iron(III) vanadate (Imma), neutral iron vacancy, 24-atom cell, from the pure elements by DFT-r2SCAN (remark: doubtful) -> energy of formation 6.60 eV
InAlPSb (P3m1), neutral aluminum-on-antimony antisite defect, 36-atom cell, from the pure elements by DFT-r2SCAN -> energy of formation 1.14 eV
In4AlP3As2 (Imm2), neutral P vacancy (next to 2 Al and 2 In), 30-atom cell, from the pure elements by DFT-r2SCAN -> energy of formation 3.54 eV
RaB2SnO6 (R-3), neutral tin vacancy, 40-atom cell, from the pure elements by DFT-PBEsol (remark: doubtful: the cell's symmetry or starting geometry may have kept it from a lower structure) -> energy of formation 11.66 eV
In4NAs2Sb (R3m), neutral antimony-on-indium antisite defect (next to 1 As and 3 N), 32-atom cell, from the pure elements by MACE-MPA-0 (machine-learned potential) -> energy of formation 0.57 eV
Ba3SrMg4 intermetallic (P4/mmm), neutral barium-on-magnesium antisite defect (14-fold site), 32-atom cell, from the pure elements by LAK (remark: doubtful: it includes the strain energy of another functional's geometry) -> energy of formation 0.67 eV
Cs2Ca2PAs (P4mm), neutral cesium vacancy (next to 4 As, 4 Ca, 4 Cs and 2 P), 48-atom cell, from the pure elements by DFT (LDA) (remark: doubtful: it includes the strain energy of another functional's geometry) -> energy of formation 2.62 eV
FePtNi2 (P4/mmm), neutral Pt vacancy, 32-atom cell, from the pure elements by MACE-MPA-0 (machine-learned potential) -> energy of formation 2.19 eV
scandium gold oxide (ScAuO3) (Cmmm), neutral gold vacancy (site 2 of 2), 30-atom cell, from the pure elements by DFT-PBEsol -> energy of formation 3.92 eV
Pt2Se3Te (P2/m), neutral Te vacancy, 24-atom cell, from the pure elements by PET-OMat-S (machine-learned potential) (remark: doubtful: it includes the strain energy of another functional's geometry) -> energy of formation 1.60 eV
Mg4La3Sc (P4/mmm), neutral La-on-Mg antisite (9-fold site), 32-atom cell, from the pure elements by DFT-PBEsol -> energy of formation 0.47 eV
calcium nickel phosphide (Ca2Ni3P4) (P-4m2), neutral nickel-on-phosphorus antisite defect (5-fold site), 36-atom cell, from the pure elements by r2SCAN+rVV10 -> energy of formation 2.35 eV
Hf4BN3 (Pm-3m), neutral boron vacancy, 32-atom cell, from the pure elements by DFT-PBEsol -> energy of formation 0.92 eV
Ga4AsSb3 (P-4m2), neutral arsenic vacancy, 32-atom cell, from the pure elements by N12 (remark: doubtful: it includes the strain energy of another functional's geometry) -> energy of formation 3.05 eV
strontium magnesium iridium germanide (Sr2MgIr4Ge3) (P-4m2), neutral interstitial helium atom, 30-atom cell, from the pure elements by DFT-r2SCAN -> energy of formation 2.20 eV
ZrPtSe2Te2 (P3m1), neutral tellurium vacancy (site 4 of 4), 36-atom cell, from the pure elements by rev-vdW-DF2 (remark: doubtful: it includes the strain energy of another functional's geometry) -> energy of formation 1.71 eV